compound & symmetry & system & method & result \\
\hline
HfZrO4 & Cmmm & Co on Hf's site & DFT (r2SCAN) & minimum Co–O interatomic distance in charge state +2 1.89 Å; distance of the Co atom from the lattice site, charge +2 0.00 Å; minimum Co–O interatomic distance in charge state 0 1.93 Å; distance of the Co atom from the lattice site, charge 0 0.00 Å; minimum Co–O interatomic distance in charge state -3 2.11 Å; distance of the Co atom from the lattice site, charge -3 0.00 Å \\
O$_{6}$Pb$_{2}$TiZr & R3m & Co substituting for Ti & DFT (r2SCAN) & minimum Co–O interatomic distance in charge state +4 1.79 Å; distance of the Co atom from the lattice site, charge +4 0.15 Å; minimum Co–O interatomic distance in charge state +1 1.72 Å; distance of the Co atom from the lattice site, charge +1 0.13 Å; minimum Co–O interatomic distance in charge state 0 1.88 Å; distance of the Co atom from the lattice site, charge 0 0.13 Å \\